First-principles data

UHTeI (space group R3m) | HSE06 hybrid DFT | theoretical energy band gap 1.72 eV
Zr<sub>2</sub>Pt<sub>9</sub>Zn (space group P4/mmm, #123) | r2SCAN meta-GGA | mean atoms-in-molecules (AIM) charge on Zr 1.95 e | mean atoms-in-molecules (AIM) charge on Pt -0.52 e | mean atoms-in-molecules (AIM) charge on Zn 0.76 e